Q: What does LDA (VWN) give for TiAgGa2 (Fm-3m) (on the lattice of TiAgAl2)?
A: The density of states N(E) averaged over approximately E_F ± 0.2 eV is 0.942 states/eV per atom and the mean Fermi speed is 2.829 10⁵ m/s.

Task: estimate the PBE result for BiPbSbSn (R3m) (at 1.5 gigapascals).
Answer: density of states N(E) averaged over approximately E_F ± 0.2 eV 0.582 states/eV per atom

Q: What does PBEsol give for BaO6RuSnSr (I-4)?
A: The density of states N(E) averaged over approximately E_F ± 0.2 eV is 0.438 states/eV per atom, the near-E_F spin polarization is -98.11 % and the largest single-site spin moment (m_max) is 1.372 μB.

Task: estimate the PBE+U result for BiO3Ti (P4mm).
Answer: density of states N(E) averaged over approximately E_F ± 0.2 eV 0.503 states/eV per atom

Q: What does r2SCAN+D3(BJ) give for TiTaNb2N4 (P3m1) (+1.5% biaxial strain in the (0001) plane)?
A: The density of states N(E) averaged over approximately E_F ± 0.2 eV is 0.288 states/eV per atom, the energy difference ΔE with respect to the unstrained lattice is 10.73 meV/atom and the half-trace of the in-plane stress tensor (compression negative) is 10.80 GPa.

Q: What does PBE give for MoN3Ti2 (Immm) (at 12 gigapascals)?
A: The density of states N(E) averaged over approximately E_F ± 0.2 eV is 0.454 states/eV per atom.

Q: What does PBEsol give for Mo3Ni (P2/m)?
A: The density of states N(E) averaged over approximately E_F ± 0.2 eV is 0.891 states/eV per atom and the mean Fermi speed is 3.543 10⁵ m/s.

Task: estimate the SCAN result for CHf2N3Nb2 (Pm).
Answer: density of states N(E) averaged over approximately E_F ± 0.2 eV 0.248 states/eV per atom

Q: What does PBE+rVV10L give for Nb2W5 (C2/m) (+2% uniaxial strain along [100])?
A: The density of states N(E) averaged over approximately E_F ± 0.2 eV is 0.427 states/eV per atom.

Q: What does PBEsol give for Ge2SiSn3 (Imm2) ((001) plane strained biaxially by -1%) (remark: doubtful)?
A: The density of states N(E) averaged over approximately E_F ± 0.2 eV is 0.086 states/eV per atom.

Task: estimate the PBE+D3 result for AuCuIn2Sn4 (P-3m1).
Answer: density of states N(E) averaged over approximately E_F ± 0.2 eV 0.360 states/eV per atom

Q: What does WC give for columbium carbide (P-6m2)?
A: The density of states N(E) averaged over approximately E_F ± 0.2 eV is 0.834 states/eV per atom and the mean Fermi speed is 3.611 10⁵ m/s.